DFT results

compound & space group & theory & maximum thickness-shear-mode (TSM) coupling coefficient k² [%] & thin-film piezo coefficient e31f (max.) [C/m²] & largest piezoelectric energy harvesting (PEH) figure of merit [GPa] \\
\hline
CaSO4 & P6222 & r²SCAN & 0.0 & 0.03 & 0.02 \\
ordered Ta$_{0.5}$Nb$_{0.5}$VO$_{3}$ & R3 & r2SCAN+U and HSE06 & 1.7 & 0.55 & 1.8 \\